DFT results

r2SCAN meta-GGA run on diffusion of the interstitial C along the Σ5 (310)[001] symmetric tilt grain boundary in L12 Al3Sc (remark: not checked against measurements) finished: barrier height for diffusive migration along [001] = 1.36 eV, barrier height for diffusive migration along [1-30] = 1.98 eV, lowest-direction migration energy relative to bulk = -0.62 eV, migration barrier in the easiest direction minus the bulk's, plus the segregation energy = -1.48 eV
rev-vdW-DF2//r2SCAN+rVV10 run on AlN(10-10), with one F on each top Al and one H on each top N, after adsorbing 4.3 HF per nm², removal of one surface atom as NH3(g), 0.93 nm² cell (remark: not checked against measurements; a rebuilt layer, which a real surface needn't reach; an upper bound) finished: energy required for removal at the least strongly held site found, any ligands being taken from the surface = 1.62 eV